{"formula": "Pb(C2O4)(OH)(H2O)⁻ (aq)", "case": "distorted seesaw, singlet, ligand bound by 2 carboxyl O; ligand, in any protonation state: oxalate", "xc": "ωB97M-V/SMD//B3LYP-D4 with no outer waters", "Pb IAO atomic charge [e]": 1.24, "oxalate ligand IAO charge [e]": -1.63, "q_IAO(OH ligand) [e]": -0.67, "net charge of the inner-sphere water molecule in the intrinsic atomic orbital basis [e]": 0.06, "IAO charge on the most positive H [e]": 0.417}